Within r2SCAN, Ru migration by the vacancy mechanism in HfB2 in P6/mmm (on Hf's site, paired with a vacancy of Hf) (remark: not checked against measurements; may not be converged with the cell's size) is found to have a solute-vacancy binding energy (positive if they attract) of 0.62 eV.

amorphous silicon oxycarbide with 9% C and without H, containing one interstitial Ga atom (charge +1, Fermi level at mid-gap, mean over cells' lowest sites) was studied in DD-PBE0 on r2SCAN geometries (remark: not checked against measurements; the glass is a bond-switching model), where its solution energy (against a free Ga atom) equals -1.95 eV.

the gas-phase reaction Al(C2H5)2F → Al(C2H5)2 + F was studied in r2SCAN+rVV10//PBE0-D3(BJ) (remark: not checked against measurements), where its reaction enthalpy at 298 K equals 660.6 kJ/mol.

A C–H defect pair (C(i)–H(i)) in 4H-silicon carbide (4H polytype, charge +1, Cs symmetry, local vibrational mode: the 2nd highest of 6, mainly a stretch of C-C) was studied in RPBE at r2SCAN's lattice, where its harmonic wavenumber equals 1526 cm-1.